Calculated properties

Q: What does RPBE-D3//r2SCAN+rVV10 give for PhSH adsorbed on amorphous SiO2 with 4.1 OH per nm² (molecular adsorption, coverage 0.69 nm⁻²) (remark: the same calculation in r2SCAN+rVV10 missed its lab check; one small patch, and a learned potential made the glass; the surface is metastable, as it has a lower form)?
A: The E_slab+ads − E_slab − E_ads,free is -0.91 eV.

Task: estimate the ωB97M-V//r2SCAN+rVV10 result for CHF3 on mono-F-terminated Si(100)-(2×1), both dimer atoms carrying one F each (molecular adsorption, coverage 0.85 nm⁻²) (remark: not checked against measurements).
Answer: E_slab+ads − E_slab − E_ads,free -0.33 eV